{"formula": "amorphous In-Zn oxide (In:Zn = 1:3)", "case": "defect-free", "xc": "r2SCAN with semicore states", "remark": "such values missed their lab check, which had only other elements; a learned potential made the glass", "mean size of the quadrupole coupling C_Q of ¹¹⁵In (mean over 7 quenched samples) [MHz]": 206, "mean size of the quadrupole coupling C_Q of ¹¹⁵In (lowest of 7 quenched samples) [MHz]": 193, "mean size of the quadrupole coupling C_Q of ¹¹⁵In (highest of 7 quenched samples) [MHz]": 220, "scatter (1σ) of the mean size of the quadrupole coupling C_Q of ¹¹⁵In (over 7 quenched samples) [MHz]": 9}
{"formula": "a-InGaZnO₄ obtained at a quenching rate of 3 K ps⁻¹", "case": "24 In atoms, pristine, quenched model 6", "xc": "r2SCAN with semicore states", "remark": "such values missed their lab check, which had only other elements; a learned potential made the glass", "mean size of the quadrupole coupling C_Q of ¹¹⁵In (over all) [MHz]": 212, "mean size of the quadrupole coupling C_Q of ¹¹⁵In (over the 13 bonded to 5 O) [MHz]": 231, "mean size of the quadrupole coupling C_Q of ¹¹⁵In (over the 10 bonded to 6 O) [MHz]": 187}
{"formula": "amorphous In-Ga oxide (In:Ga = 2:1)", "case": "48 In atoms, defect-free, quenched sample 7", "xc": "LAK on r2SCAN geometries", "remark": "such values missed their lab check, which had only other elements; a learned potential made the glass", "mean size of the quadrupole coupling C_Q of ¹¹⁵In (over all) [MHz]": 204, "mean size of the quadrupole coupling C_Q of ¹¹⁵In (over the 13 bonded to 5 O) [MHz]": 198, "mean size of the quadrupole coupling C_Q of ¹¹⁵In (over the 32 bonded to 6 O) [MHz]": 211}
{"formula": "amorphous In-Ga-Zn oxide (In:Ga:Zn = 1:4:1)", "case": "12 In atoms, defect-free, quenched sample 5", "xc": "LAK on r2SCAN geometries", "remark": "such values missed their lab check, which had only other elements; a learned potential made the glass", "mean size of the quadrupole coupling C_Q of ¹¹⁵In (over all) [MHz]": 224, "mean size of the quadrupole coupling C_Q of ¹¹⁵In (over the 7 bonded to 5 O) [MHz]": 251, "mean size of the quadrupole coupling C_Q of ¹¹⁵In (over the 4 bonded to 6 O) [MHz]": 186}
{"formula": "amorphous In-Ga-Zn oxide (In:Ga:Zn = 1:1:2)", "case": "18 In atoms, defect-free, quenched sample 7", "xc": "r2SCAN with semicore states", "remark": "such values missed their lab check, which had only other elements; a learned potential made the glass", "mean size of the quadrupole coupling C_Q of ¹¹⁵In (over all) [MHz]": 225, "mean size of the quadrupole coupling C_Q of ¹¹⁵In (over the 6 bonded to 5 O) [MHz]": 237, "mean size of the quadrupole coupling C_Q of ¹¹⁵In (over the 11 bonded to 6 O) [MHz]": 216}
{"formula": "a-InGaO (In:Ga = 1:5)", "case": "defects: none", "xc": "HSE06 on r2SCAN geometries", "remark": "such values missed their lab check, which had only other elements; a learned potential made the glass", "mean size of the quadrupole coupling C_Q of ¹¹⁵In (mean over 8 quenched samples) [MHz]": 229, "mean size of the quadrupole coupling C_Q of ¹¹⁵In (lowest of 8 quenched samples) [MHz]": 187, "mean size of the quadrupole coupling C_Q of ¹¹⁵In (highest of 8 quenched samples) [MHz]": 255, "scatter (1σ) of the mean size of the quadrupole coupling C_Q of ¹¹⁵In (over 8 quenched samples) [MHz]": 23}